When an unsupported Ø 1.32 nm nanowire with [111] axial orientation, made of CoSi in No. 198 (wire stoichiometry Co49Si49, 98-atom 1D unit cell, axial current, 300 K, resolved by projection on spheres around the atoms) is calculated with r²SCAN (remark: magnetic here, unlike the bulk, perhaps spuriously; very sensitive to the Fermi level), the ballistic conductance projected onto the under-coordinated atoms, normalised to the total is 55.0 %.
We ran PBEsol on r2SCAN geometries on Pd solute in Si2Zr in No. 63 (chemical-potential range limited by precipitation of the pure elements or by vacancies forming spontaneously, without other compounds as competing phases) (remark: not checked against measurements) and found that its equilibrium interstitial diffusion activation energy Q in the Zr-rich limit, measured from its lowest-energy site is 3.92 eV and its equilibrium interstitial diffusion activation energy Q in the Si-rich limit, measured from its lowest-energy site is 2.78 eV.
When atomic nitrogen on the bare TiC(100) surface (coverage of 0.82 nm⁻²) is calculated with r2SCAN+rVV10 (remark: a bond of the surface opens), the surface distortion energy is 1.94 eV, the interaction energy of adsorbate and substrate frozen in their adsorbed geometries is -7.02 eV, the non-local van der Waals contribution to the adsorption energy is -0.07 eV, the zero-point energy change upon adsorption (ΔZPE) is 0.11 eV and the highest harmonic wavenumber of the adsorbate is 1739 cm⁻¹.
We ran HSE06 on a Si dangling bond (backed by two N and one O) with added SH near the interface of Si4O5N2 on Si(001) (4.1 Å into the amorphous Si4O5N2 from interface 1) (remark: one site in one model; the site was built around H, so may be tight; a lower structure may be missing; not checked against measurements) and found that its E_bind (>0 = bound) relative to free SH•, charge 0 before and after is 1.13 eV, its SH dissociation energy to the free SH radical, Fermi level at the valence-band edge of silicon is 1.13 eV, its E_bind (gas-phase SH radical reference, >0 = bound), EF at midgap of Si is 1.13 eV and its E_bind (gas-phase SH radical reference, >0 = bound), EF = E_CBM of Si is 1.13 eV.
When 2H-MoTe2:I (P63/mmc, [I] = 2.6×10²⁰ cm⁻³, 1% of Te sites) (neutral dopants periodically arranged in the layered bulk, cell fixed to the undoped r2SCAN+rVV10 one, spin-orbit interaction omitted) is calculated with r2SCAN on r2SCAN+rVV10 geometries (remark: not checked against measurements), the ratio of doped to pristine band group velocity at the Fermi level, with supercell folding corrected for is 1, the retained spectral weight (unfolded band, Fermi surface) is 96 %, the I character of the band at the Fermi surface is 0.3 % and the projected weight of the undoped band on the atom to be replaced, at the Fermi surface is 0.2 %.
When lanthanum substituting for hafnium (LaHf) in hafnon (HfO4Si) (charge 0, spin 1/2, about C1 symmetry, nucleus: La with 8 O at 2.30 to 2.48 Å, part of the defect, 4.85 Å from the atom with the most spin) is calculated with DD-PBE0 on HSE06 geometries (remark: the defect's images may have set the spin's place), the integrated spin magnetization in the atom's Voronoi volume is 0.004 electrons.
When a free-standing 3.11 nm thick (111) film of Ir in Fm-3m (14 atomic layers, with 7.8 N atoms/nm² adsorbed in an ordered layer on the top face, 300 K, current along [10-1], by projection on atomic spheres) is calculated with r²SCAN (remark: the adsorbed layer is unstable against desorbing as molecules), the surface-state fraction GSS/G of the ballistic conductance (states over 75% localised within 5 Å of the surface) is 0.0 %.
When an O vacancy holding one H in amorphous In-Ga-Sn oxide (In:Ga:Sn = 1:1:1) (charge +1, with H bonded to Sn at 1.74 Å, In at 2.37 Å, and 2.28 Å from the nearest O) is calculated with r²SCAN (remark: a learned potential made the glass; this method's wavenumbers just missed their lab check), the highest H vibrational frequency in the harmonic approximation is 1814 cm⁻¹ and the Bader charge of H is -0.43 e.
When a Zn atom (bonded to 4 O; 3.36 Å from the defect) at an O vacancy (charge 0; the missing O was bonded to 4 Zn; nearest metals Zn at 1.5 Å, Zn at 1.5 Å, Zn at 1.9 Å, Zn at 2.4 Å and Zn at 3.4 Å) in amorphous Ga-Zn-O with Ga:Zn = 1:5 is calculated with r²SCAN (remark: such values missed their lab check; a learned potential made the glass), the ⁶⁷Zn quadrupole coupling constant (C_Q) is -15.8 MHz and the asymmetry parameter of the nuclear quadrupole interaction is 0.73.
We ran HSE06 on interstitial O atom in the vicinity of the a-HfO2/a-Al2O3 interface (0.9 Å into the amorphous HfO2 from interface 1, bonded to 1 Hf + 1 O at charge +2, bonded to 2 Al + 1 Hf at charge -2) (remark: one site in one model; includes a wider rearrangement of the stack; not converged with the cell's size; this method missed its lab check; includes rebonding) and found that its E − EV of amorphous HfO2 for the vertical +1 → 0 transition is 3.54 eV, its Franck-Condon relaxation energy in charge state 0 after the vertical transition from +1 is 1.90 eV, its E − EV of amorphous HfO2 for the vertical 0 → +1 transition is -0.01 eV, its Franck-Condon relaxation energy in charge state +1 after the vertical transition from 0 is 1.65 eV and its ΔQ between the relaxed geometries of charge states +1 and 0 is 4.7 amu^½ Å.
When gaseous Ru(PF3)3 (name: tris(trifluorophosphine)ruthenium) is calculated with G0W0@ωB97X-D3(BJ)//ωB97X-D3(BJ) (remark: not checked against measurements; a ground state's spin is unsure), the ionization energy of occupied level 1, counted from the highest, degenerate levels grouped is 8.4 eV, the ionization energy of occupied level 2, counted from the highest, degenerate levels grouped is 8.7 eV, the ionization energy of occupied level 3, counted from the highest, degenerate levels grouped is 9.7 eV, the ionization energy of occupied level 4, counted from the highest, degenerate levels grouped is 10.6 eV, the ionization energy of occupied level 5, counted from the highest, degenerate levels grouped is 12.9 eV and the ionization energy of occupied level 6, counted from the highest, degenerate levels grouped is 13.9 eV.
We ran r2SCAN ΔSCF on r2SCAN+rVV10 geometries on a C atom (in C2H6Pt; bonded to 3 H and Pt) of reacted Pt(MeCp)Me3 (split into C2H6Pt (on Ni and Si), C6H7 (on Ni and Si) and CH3 (on Si)) on pristine NiSi(010) in the Pnma setting with b as the smallest lattice parameter (surface coverage 0.89 nm⁻²) (remark: not checked against measurements; the thin slab distorts; the surface is metastable, as it has a lower form; other products may be lower) and found that its C 1s binding energy plus the adsorbate-free surface's work function, minus the 1s binding energy of C bonded to 3 H and Pt in gas-phase Pt(MeCp)Me3 is -1.14 eV, its initial-state part of the C 1s shift (relative to C bonded to 3 H and Pt in gaseous Pt(MeCp)Me3, after adding the adsorbate-free surface's work function) is 0.84 eV and its final-state (screening) part of the C 1s shift (relative to C bonded to 3 H and Pt in gaseous Pt(MeCp)Me3, after adding the adsorbate-free surface's work function) is -1.98 eV.
When the F interstitial at the CoSi2(111)/3C-SiC(111) coincidence interface with both sides Si-terminated (Γ = 1/1.10 atoms/nm², 9:13 interface supercell, twisted by 13.9°, SiC lattice strained 1.5% and 1.5%) is calculated with PBEsol (remark: not checked against measurements; an idealized interface, with no sites tried inside the SiC), the segregation energy from its most stable form, which pushes one Co off its site into an interstice, in bulk CoSi2 (negative if bound) (most stable site) is -1.51 eV.
When PtO(CH2CHCH2)* on Pt(111) is calculated with rev-vdW-DF2 (remark: this method missed its lab check), the reaction energy to form it from solid platinum and gaseous CH4, H2O and H2 is 4.04 eV.
When interstitial O2 in amorphous Ga-Zn-O (Ga:Zn = 1:1) is calculated with r²SCAN (remark: a learned potential made the glass; not checked against measurements, and a related check on crystals missed), the standard deviation of the (0/-2) charge transition level across sites adjacent to voids is 0.11 eV, the standard deviation of the (0/-1) charge transition level across sites adjacent to voids is 0.23 eV and the standard deviation of the (-1/-2) charge transition level across sites adjacent to voids is 0.28 eV.
When magnesium substituting for gallium paired with silicon substituting for gallium (MgGa–SiGa) in monoclinic Ga2O3 (charge +1, spin 1/2, on the Ga site with 4 O at a mean 1.84 Å and the Ga site with 6 O at a mean 2.00 Å, about C1 symmetry, nucleus: Ga with 4 O at 1.83 to 1.87 Å, 4.36 Å from the atom with the most spin) is calculated with r2SCAN on HSE06 geometries (remark: the sign means little, as η is near 1), the nuclear quadrupole coupling constant (NQCC) of gallium-69 is 16.9 MHz.